r²SCAN gives tetragonal chromium germanide (Cr2Ge) (space group I4/mcm) a formation energy of 0.0 eV per atom. r²SCAN predicts that Mg3Ga2O4 (space group P21/m) has a formation energy of -2.3 eV per atom. r²SCAN gives CrCoP (space group Pnma) a formation energy of -0.6 eV per atom. r²SCAN gives Rh2PdSi3 (space group P212121) a formation energy of -0.6 eV per atom.